First-principles data

When ZnMnIn4S8 in Cm is calculated with r²SCAN+rVV10, the distance between the nearest zinc and sulfur atoms is 2.33 angstrom, the distance between the nearest indium and sulfur atoms is 2.40 angstrom and the distance between the nearest manganese and sulfur atoms is 2.54 angstrom. When tetragonal potassium strontium neptunium oxide KSrNpO4 in I4mm is calculated with r²SCAN+U, the distance between the nearest neptunium and oxygen atoms is 2.00 angstrom, the distance between the nearest strontium and oxygen atoms is 2.45 angstrom and the distance between the nearest potassium and oxygen atoms is 2.51 angstrom. When monoclinic Mg2Ni2Sn intermetallic in C2/c is calculated with r2SCAN, the NN Ni–Ni separation is 2.34 angstrom, the distance between the nearest nickel and tin atoms is 2.49 angstrom and the distance between the nearest magnesium and nickel atoms is 2.77 angstrom. When RaMgS2 in Pmmn is calculated with r²SCAN+rVV10, the distance between the nearest magnesium and sulfur atoms is 2.46 angstrom and the distance between the nearest radium and sulfur atoms is 3.20 angstrom. We ran r2SCAN on cubic Pt7Ag intermetallic in Fm-3m and found that its distance between the nearest platinum and silver atoms is 2.79 angstrom and its NN Pt–Pt separation is 2.79 angstrom. We ran r2SCAN on Zr12AuIn3 in P4/mmm and found that its distance between the nearest zirconium and gold atoms is 3.10 angstrom, its NN Zr–Zr separation is 3.10 angstrom and its distance between the nearest zirconium and indium atoms is 3.14 angstrom. We ran r²SCAN+rVV10 on BiSn3Te6 in P21/m and found that its distance between the nearest tin and tellurium atoms is 2.92 angstrom and its distance between the nearest bismuth and tellurium atoms is 3.04 angstrom. We ran r2SCAN on orthorhombic Pd2Pt3Zn intermetallic in Fddd and found that its NN Pt–Pt separation is 2.73 angstrom, its distance between the nearest palladium and platinum atoms is 2.74 angstrom and its distance between the nearest palladium and zinc atoms is 2.74 angstrom. When tetragonal FeNi6Zn intermetallic in P4/mmm is calculated with r2SCAN, the distance between the nearest iron and nickel atoms is 2.47 angstrom, the NN Ni–Ni separation is 2.47 angstrom and the distance between the nearest nickel and zinc atoms is 2.50 angstrom. We ran r2SCAN on monoclinic calcium platinum germanide Ca2PtGe in P21/m and found that its distance between the nearest platinum and germanium atoms is 2.47 angstrom, its distance between the nearest calcium and platinum atoms is 2.91 angstrom and its distance between the nearest calcium and germanium atoms is 2.95 angstrom. When Cd3(CO3)(SeO3)(OH)2 in Pnma is calculated with r²SCAN+rVV10, the distance between the nearest hydrogen and oxygen atoms is 0.97 angstrom, the distance between the nearest carbon and oxygen atoms is 1.29 angstrom, the distance between the nearest selenium and oxygen atoms is 1.69 angstrom and the distance between the nearest cadmium and oxygen atoms is 2.20 angstrom. We ran r2SCAN on hexagonal Ba1 Ge1 O6 Te1 in P-6c2 and found that its distance between the nearest germanium and oxygen atoms is 1.91 angstrom, its distance between the nearest tellurium and oxygen atoms is 1.93 angstrom and its distance between the nearest barium and oxygen atoms is 2.69 angstrom. We ran r2SCAN on orthorhombic vanadium molybdenum silicide V6Mo5Si in Immm and found that its distance between the nearest vanadium and molybdenum atoms is 2.58 angstrom and its distance between the nearest vanadium and silicon atoms is 2.65 angstrom. We ran r²SCAN+U on hexagonal SrCoO3 and found that its distance between the nearest cobalt and oxygen atoms is 1.87 angstrom and its distance between the nearest strontium and oxygen atoms is 2.70 angstrom. We ran r2SCAN on rhombohedral ScHf2Ir4Zn intermetallic in R-3m and found that its distance between the nearest hafnium and iridium atoms is 2.71 angstrom, its distance between the nearest scandium and iridium atoms is 2.74 angstrom and its distance between the nearest iridium and zinc atoms is 2.77 angstrom. We ran r2SCAN on Hf3Rh4 in R-3 and found that its distance between the nearest hafnium and rhodium atoms is 2.66 angstrom and its NN Rh–Rh separation is 2.77 angstrom. When tetragonal Ba2Au4Zn3Ga intermetallic in P-4m2 is calculated with r2SCAN, the distance between the nearest gold and zinc atoms is 2.64 angstrom, the distance between the nearest gold and gallium atoms is 2.66 angstrom and the distance between the nearest barium and gold atoms is 3.42 angstrom. We ran r2SCAN on tetragonal ScMg4Ag5 intermetallic in P4/mmm and found that its distance between the nearest magnesium and silver atoms is 2.86 angstrom and its distance between the nearest scandium and silver atoms is 2.94 angstrom. We ran r2SCAN on orthorhombic Mg5ZnGa6 intermetallic in Immm and found that its distance between the nearest magnesium and gallium atoms is 2.85 angstrom and its distance between the nearest magnesium and zinc atoms is 2.88 angstrom. When rhombohedral yttrium bismuth arsenide Y2BiAs in R-3m is calculated with r²SCAN+rVV10, the distance between the nearest yttrium and arsenic atoms is 2.93 angstrom and the distance between the nearest yttrium and bismuth atoms is 3.11 angstrom. When K2Cu2Cl5 in Ima2 is calculated with r²SCAN+rVV10, the distance between the nearest copper and chlorine atoms is 2.26 angstrom and the distance between the nearest potassium and chlorine atoms is 3.00 angstrom. We ran r2SCAN on rhombohedral Sc3TiCo8 intermetallic in R3m and found that its NN Co–Co separation is 2.40 angstrom, its distance between the nearest scandium and cobalt atoms is 2.79 angstrom and its distance between the nearest titanium and cobalt atoms is 2.80 angstrom. We ran r2SCAN on cubic MgPd2Sn intermetallic in Fm-3m and found that its distance between the nearest magnesium and palladium atoms is 2.79 angstrom and its distance between the nearest palladium and tin atoms is 2.79 angstrom. When tetragonal calcium palladium gallium silicide Ca2Pd3GaSi4 in P-4m2 is calculated with r2SCAN, the distance between the nearest palladium and silicon atoms is 2.41 angstrom, the distance between the nearest gallium and silicon atoms is 2.53 angstrom and the distance between the nearest calcium and silicon atoms is 3.13 angstrom. We ran r²SCAN+U on Ba2LaCu2CoO7 in Pmmm and found that its distance between the nearest cobalt and oxygen atoms is 1.80 angstrom, its distance between the nearest copper and oxygen atoms is 1.96 angstrom, its distance between the nearest lanthanum and oxygen atoms is 2.51 angstrom and its distance between the nearest barium and oxygen atoms is 2.79 angstrom. When C16H18N2O in P-1 is calculated with r²SCAN+rVV10, the distance between the nearest hydrogen and nitrogen atoms is 1.01 angstrom, the distance between the nearest carbon and hydrogen atoms is 1.08 angstrom, the distance between the nearest carbon and nitrogen atoms is 1.28 angstrom, the distance between the nearest carbon and oxygen atoms is 1.33 angstrom and the NN C–C separation is 1.39 angstrom. When trigonal magnesium zinc oxide MgZn2O3 in P-3m1 is calculated with r2SCAN, the distance between the nearest magnesium and oxygen atoms is 2.10 angstrom and the distance between the nearest zinc and oxygen atoms is 2.13 angstrom. When orthorhombic MgPt2Sn2 intermetallic in Pmmn is calculated with r2SCAN, the distance between the nearest magnesium and platinum atoms is 2.73 angstrom and the distance between the nearest platinum and tin atoms is 2.74 angstrom. We ran r2SCAN on rhombohedral lithium platinum oxide Li7PtO6 in R3 and found that its distance between the nearest lithium and oxygen atoms is 1.85 angstrom and its distance between the nearest platinum and oxygen atoms is 1.99 angstrom. We ran r2SCAN on orthorhombic Ca6Ga5Al intermetallic in Cmmm and found that its distance between the nearest calcium and gallium atoms is 3.12 angstrom and its distance between the nearest calcium and aluminum atoms is 3.19 angstrom. We ran r²SCAN+rVV10 on monoclinic C18H14Te in C2/c and found that its distance between the nearest carbon and hydrogen atoms is 1.08 angstrom, its NN C–C separation is 1.22 angstrom and its distance between the nearest carbon and tellurium atoms is 2.03 angstrom. When orthorhombic V11Fe intermetallic in Immm is calculated with r2SCAN, the distance between the nearest vanadium and iron atoms is 2.53 angstrom and the NN V–V separation is 2.56 angstrom.